Simulation summary

According to DFT (PBEsol), hafnium titanium nitride (HfTiN₂) (Pmmn, No. 59) has a density of electronic states g(E) within roughly 0.2 eV on either side of the Fermi level of 0.367 states/eV per atom.

At the r2SCAN meta-GGA level, the (010) surface of CoNiGeSi (Pmc21) (11.6 Å film) shows a density of electronic states g(E) within roughly 0.2 eV on either side of the Fermi level of 0.326 states/eV per atom.

At the DFT (PBE) level, L12 TaCo3 (Pm-3m) shows a density of electronic states g(E) within roughly 0.2 eV on either side of the Fermi level of 0.915 states/eV per atom and an average band velocity magnitude at EF of 2.630 10⁵ m/s.

At the DFT-LDA level, the (111) surface of Nb (Im-3m) (5.6 Å film) shows a density of electronic states g(E) within roughly 0.2 eV on either side of the Fermi level of 0.834 states/eV per atom.

At the WC level, the (111) surface of Au (Fm-3m) (21.2 Å film) shows a density of electronic states g(E) within roughly 0.2 eV on either side of the Fermi level of 0.299 states/eV per atom.

According to PBE+D4, a (110)-oriented surface of Li₃Ag₂ intermetallic (P4/mmm, No. 123) (6.7-Å-thick slab) (remark: doubtful) has a density of electronic states g(E) within roughly 0.2 eV on either side of the Fermi level of 0.356 states/eV per atom.

At the rev-vdW-DF2 level, the (11-20) surface of PbSi2 (P3m1) (6.3 Å film) shows a density of electronic states g(E) within roughly 0.2 eV on either side of the Fermi level of 0.320 states/eV per atom.

At the DFT-LDA level, a (110)-oriented surface of CoNi₂Al₃ intermetallic (P4/mmm, No. 123) (4.0-Å-thick slab) shows a density of electronic states g(E) within roughly 0.2 eV on either side of the Fermi level of 0.867 states/eV per atom.

At the r2SCAN meta-GGA level, the (111) body-centered cubic tungsten surface (5.5-Å-thick slab) shows a density of electronic states g(E) within roughly 0.2 eV on either side of the Fermi level of 0.680 states/eV per atom.

At the DFT (PBEsol) level, a (110)-oriented surface of vanadium chromium arsenide (VCrAs₂) (Pmc2₁, No. 26) (14.4-Å-thick slab) shows a density of electronic states g(E) within roughly 0.2 eV on either side of the Fermi level of 0.749 states/eV per atom, a spin polarization P close to the Fermi level of -7.62 % and a largest atomic spin magnetic moment of 1.584 Bohr magnetons.

According to DFT-LDA, FePd (P63/mmc) has a density of electronic states g(E) within roughly 0.2 eV on either side of the Fermi level of 0.795 states/eV per atom, an average band velocity magnitude at EF of 3.671 10⁵ m/s, a spin polarization P close to the Fermi level of -61.14 % and a largest atomic spin magnetic moment of 2.757 Bohr magnetons. In experiments on FePd (CuAuI type, P4/mmm), the ordered moment is 2.85 μB (for Fe).

At the DFT (PBE) level, VMn (Pm-3m) shows a density of electronic states g(E) within roughly 0.2 eV on either side of the Fermi level of 0.340 states/eV per atom and an average band velocity magnitude at EF of 5.290 10⁵ m/s.

At the DFT (PBEsol) level, the (111) surface of LiGa3 (Pm-3m) (9.3 Å film) (remark: doubtful) shows a density of electronic states g(E) within roughly 0.2 eV on either side of the Fermi level of 0.354 states/eV per atom.

According to DFT (PBE), hafnium titanium nitride (HfTiN) (Cmmm, No. 65) has a density of electronic states g(E) within roughly 0.2 eV on either side of the Fermi level of 0.448 states/eV per atom.

According to DFT (PBE), the (010) cobalt aluminide surface (C2/m, No. 12) (5.8-Å-thick slab) has a density of electronic states g(E) within roughly 0.2 eV on either side of the Fermi level of 1.002 states/eV per atom, a spin polarization P close to the Fermi level of -50.78 % and a largest atomic spin magnetic moment of 1.243 Bohr magnetons.

According to WC, the (100) surface of NbMo2 (Fmmm) (6.4 Å film) has a density of electronic states g(E) within roughly 0.2 eV on either side of the Fermi level of 1.408 states/eV per atom.